Task: estimate the r2SCAN+rVV10 result for the band of the Mo-Cl stretch of Cl bonded to Mo and Ru (one mode per cell) at the reacting site before the step MoCl3* → MoCl2* + Cl* (earlier: MoCl5 dissociates at its bond to Cl, then the fragment gives Cl to the face) on bare Ru(0001) (1.0 nm² cell) (remark: not checked against measurements; other bonds also changed, which the equation doesn't show).
Answer: infrared intensity (per cell, field normal to the surface) 2.4 km/mol

Q: What does HSE06 ΔSCF on r2SCAN+rVV10 geometries give for a surface O atom (bonded to H and 3 La, and to Hf of the adsorbate; donating an H bond to O; 0.1 Å below the adsorbate-free surface's top heavy atom) beside the adsorbed product of the step O-Hf(NMe2)3* + H2O → O-Hf(NMe2)2(OH)* + HNMe2 (earlier: Hf(NMe2)4 binds at O-H and loses NMe2 as HNMe2) on hydroxyl-terminated hexagonal La2O3(0001) with a surface OH density of 10.0 nm⁻² (coverage 0.83 × 10¹⁴ cm⁻²) (remark: its lab check passed, but had no case like this; one of several forms of this termination; the surface is metastable, as it has a lower form; the product may have lower forms; a little less sure, as it converged slowly)?
A: The core-level O 1s binding energy (from the vacuum level of the adsorbate-free surface, calibrated to one measured line) is 534.20 eV.

Q: What does DD-RSH-CAM give for Nb on Zn's site in zinc-blende ZnSe (F-43m)?
A: The distance from the Nb atom to its nearest neighbour, Se (charge 0) is 2.55 Å and the displacement of the Nb atom from the lattice site (charge 0) is 0.21 Å.

Task: estimate the r2SCAN+rVV10//rev-vdW-DF2 result for AlH(CH3)2 adsorbed on Al-terminated Al3Ti(110) precovered with 17.1 Al per nm² (1.4 nm² cell) (remark: the same calculation in rev-vdW-DF2 missed its lab check on clean surfaces; an adsorbed state may be short-lived).
Answer: change in adsorption energy from the clean surface (positive if weaker) 0.39 eV

Task: estimate the ωB97X-D3(BJ) result for the post-reactive complex for Rh(CH3)F5 + Al(CH3)3 → Rh(CH3)2F4 + Al(CH3)2F (ligand exchange, gas phase) (multiplicity = 4).
Answer: Rh-F distance (bond that the reaction breaks) 3.84 Å, Rh-F Mayer bond order (bond that the reaction breaks) 0.00, Al-C distance (bond that the reaction breaks) 3.64 Å, Al-C Mayer bond order (bond that the reaction breaks) 0.00, Rh-C distance (bond that the reaction forms) 2.02 Å and Rh-C Mayer bond order (bond that the reaction forms) 0.97

Task: estimate the DFT (PBEsol) result for phosphorus at an interstitial site in 3C-SiC (F-43m, no. 216) (q = +1) (remark: from a small supercell, whose images affect the defect strongly).
Answer: distance from P to Si (the 4th nearest Si) 2.30 Å and stretching force constant between P and Si (the 4th nearest Si) 6.3 eV/Å²

Task: estimate the hybrid DFT (HSE06) result for gallium-site magnesium complexed with a gallium-site vacancy in hexagonal GaN (net spin moment: 2 μB for charge 0, 3 μB for charge -1, metastable defect configuration for charge 0) (remark: may be a broken-symmetry spin state; the spin is unsure; such values missed their lab check).
Answer: relaxation energy (charge 0, from the geometry of charge -1) 0.52 eV, Huang Rhys factor (charge 0, from the geometry of charge -1) 13, effective phonon energy (charge 0, along the 0/-1 configuration coordinate) 33 meV, relaxation energy (charge -1, from the geometry of charge 0) 0.39 eV, Huang Rhys factor (charge -1, from the geometry of charge 0) 10 and effective phonon energy (charge -1, along the 0/-1 configuration coordinate) 30 meV

Q: What does DFT (r2SCAN) give for the P-4m2 phase of Si3Ge with tin substituted for 0.521% of its silicon atoms (1.9×10²⁰ dopants per cm³) (ordered alloy, periodic neutral dopants, site beside 2 Si and 2 Ge, undoped r2SCAN lattice, site symmetry mm2, no SOC) (remark: the same calculation in HSE06 missed its lab check; another form is close in energy, and other methods may prefer it)?
A: The calculated change in the band gap on doping (between the host-like band edges) is -0.008 eV.

Q: What does hybrid DFT (HSE06) give for oxygen interstitial close to the amorphous HfO2/amorphous Al2O3 interface (a-Al2O3, 0.1 Å from interface 2, neighbours 1 Al + 2 Hf + 1 O at q = 0, 1 Al + 2 Hf at q = -2) (remark: one site in one model)?
A: The net spin moment (charge state -2) is 0.00 μB, the length of the O atom's shortest bond, to Al (charge state -2) is 1.895 Å and the intrinsic atomic orbital (IAO) charge of the O atom (charge state -2) is -0.77 e.

Task: estimate the HSE06 ΔSCF on r2SCAN+rVV10 geometries result for an N atom (bonded to 2 C and Sn; one of 2 alike) of intact adsorbed Sn(NMe2)4 on dried amorphous SiO2 surface with strained, exposed Si and a free OH density of 1.4 nm⁻² (coverage 0.69 × 10¹⁴ cm⁻²) (remark: not checked against measurements; one small patch, and a learned potential made the glass; the surface is metastable, as it has a lower form).
Answer: core-level N 1s binding-energy shift (relative to N bonded to 2 C and Sn in gaseous Sn(NMe2)4) 0.97 eV

Task: estimate the rev-vdW-DF2 result for the band of the Hf-O stretch of OH bonded to Hf and Ru (one mode per cell) at the reacting site after the step O-H* + Ru(EtCp)(dmpd) → O-Ru(EtCp)* + Hdmpd (dmpd = 2,4-dimethylpentadienyl) on hydroxylated monoclinic HfO2(-111), with 2.3 terminal OH and 2.3 bridging OH per nm² (1.3 nm² cell) (remark: the product may have lower forms).
Answer: mean length of the stretching bonds 2.090 Å

Task: estimate the r2SCAN on HSE06 geometries result for gallium-site calcium in monoclinic Ga2O3 (charge +1, spin 1, on the Ga site with 6 O at a mean 2.00 Å, about C1 symmetry, nucleus: O with 2 Ga at 1.91 to 2.06 Å and 1 Ca at 2.31 Å, with the most spin).
Answer: quadrupole coupling eQVzz/h of ¹⁷O -11.1 MHz and net spin on the atom (in its Voronoi cell) 0.697 electrons

Q: What does DFT (r2SCAN) give for tetragonal (P42/nmc) Hf0.5Zr0.5O2:Ag with Ag at a cation-site fraction of 6.25% and compensating V_O at an O-site fraction of 4.69% (relaxed lattice parameters and positions (zero stress), one Hf15Zr15Ag2O61 SQS, no configurational averaging) (remark: not checked against measurements; the tetragonal cell is distorted, and is tetragonal only on average)?
A: The mean optical permittivity is 4.83.

Q: What does HSE06 on r2SCAN geometries give for an O atom (bonded to 3 Ga at 1.87 to 2.01 Å) in amorphous Ga-Zn oxide (Ga:Zn = 2:1) (defect-free, quenched sample 6) (remark: such values missed their lab check; a learned potential made the glass)?
A: The quadrupole coupling C_Q of ¹⁷O is 5.32 MHz.

Q: What does ωB97M-V/C-PCM//B3LYP-D4 give for the aqueous cleavage of the Si-C bond of SiF3-CH=CH2 (a cluster model of a low-k film, as made or after a plasma) by HF2⁻ (3 further explicit waters, etchant at 1 mol/L, associative path) (remark: this method missed its lab check; the change with temperature is unreliable)?
A: The log10 of the Eyring rate per bond in s⁻¹ (80 °C, 1 mol/L of etchant) is -1.0.

Q: What does DFT (r2SCAN) give for Ti_Ge at the 90° Shockley partial in Ge (Fd-3m, no. 227) (Burgers vector 1/6⟨112⟩, line along ⟨110⟩, glide plane (111), core structure: glide set, with the single-period reconstruction, one defect per 16.1 Å of line) (remark: this method missed its lab check in Si; the clean core has a lower form, which was corrected for)?
A: The binding energy to the dislocation (positive if they attract, Fermi level at mid-gap, charge 0 at the core and -1 in the bulk) is 1.37 eV, the binding energy to the dislocation (positive if they attract, charge 0) is 1.18 eV and the binding energy to the dislocation (positive if they attract, charge -1) is 1.38 eV.